TaNbVN3 (space group P3m1), neutral Ta-on-V antisite, 24-atom cell, from the pure elements
functional: GGA-PBE
remark: doubtful: it includes the strain energy of another functional's geometry
energy of formation: 0.28 eV

sodium zinc bromide (Na$_{2}$ZnBr$_{4}$) (space group Pnma), point defect V$_{\mathrm{Na}}$ (q = 0) (site 2 of 2), relative to the pure elements, supercell of 28 atoms
functional: PET-OMat-S+D3(BJ) (machine-learned potential)
energy of formation: 3.98 eV

3C-SiC (space group F-43m), neutral He interstitial, 54-atom cell, Si-rich
functional: SevenNet-0 (machine-learned potential)
energy of formation: 1.88 eV

Ga5BAs6 (space group Pmm2), neutral Ga vacancy (site 3 of 3), 24-atom cell, from the pure elements
functional: GGA-PBEsol
remark: doubtful
energy of formation: 2.74 eV

Ge$_{3}$C (space group P6$_{3}$mc), point defect V$_{\mathrm{Ge}}$ (q = 0) (next to 3 C), Ge-rich case, periodic cell with 32 atoms
functional: PBE+D3
remark: doubtful: it includes the strain energy of another functional's geometry
energy of formation: -0.67 eV

CuCrSe2 (space group R3m), neutral Cr vacancy, 28-atom cell, from the pure elements
functional: LDA
energy of formation: 0.67 eV

Mo6GaAl (space group Pm-3), neutral Al-on-Ga antisite, 32-atom cell, from the pure elements
functional: GGA-PBEsol
energy of formation: -0.20 eV

TiHf$_{2}$C$_{2}$N (space group I4mm), point defect V$_{\mathrm{C}}$ (q = 0) (next to 5 Hf and 1 Ti), relative to the pure elements, supercell of 30 atoms
functional: r²SCAN
energy of formation: 1.72 eV

MnBi$_{2}$Se$_{2}$Te$_{2}$ (space group R$\bar{3}$m), point defect V$_{\mathrm{Se}}$ (q = 0), relative to the pure elements, supercell of 28 atoms
functional: PBE+D3(BJ)
energy of formation: 2.59 eV

ordered Sc$_{0.6}$Ga$_{0.2}$Al$_{0.2}$N (space group Cm), point defect V$_{\mathrm{Sc}}$ (q = 0) (site 2 of 3), relative to the pure elements, supercell of 30 atoms
functional: GGA-PBEsol
energy of formation: 9.15 eV

CdZn2Te3 (space group P3m1), neutral F interstitial, 24-atom cell, from the pure elements
functional: GGA-PBEsol
energy of formation: -1.89 eV

hafnium tantalum silicide (HfTaSi$_{2}$) (space group R$\bar{3}$m), point defect V$_{\mathrm{Hf}}$ (q = 0), relative to the pure elements, supercell of 28 atoms
functional: GGA-PBEsol
energy of formation: 2.42 eV

hafnium platinum silicide (HfPtSi) (space group F$\bar{4}$3m), point defect V$_{\mathrm{Si}}$ (q = 0), relative to the pure elements, supercell of 24 atoms
functional: WC
remark: doubtful: it includes the strain energy of another functional's geometry
energy of formation: 4.03 eV

Sn2GeSiO8 (space group C2), neutral Si-on-Sn antisite, 24-atom cell, from the pure elements
functional: GGA-PBE
energy of formation: -4.53 eV

ordered Sn$_{0.25}$Ge$_{0.25}$Si$_{0.5}$O$_{2}$ (space group Cmm2), point defect V$_{\mathrm{Si}}$ (q = 0) (site 2 of 2), relative to the pure elements, supercell of 24 atoms
functional: MACE-MPA-0 (machine-learned potential)
energy of formation: 13.07 eV

ordered W$_{0.75}$Mo$_{0.25}$S$_{0.75}$Se$_{1.25}$ (space group P3m1), point defect V$_{\mathrm{Se}}$ (q = 0) (site 5 of 5), relative to the pure elements, supercell of 36 atoms
functional: PBE+D3(BJ)
energy of formation: 2.98 eV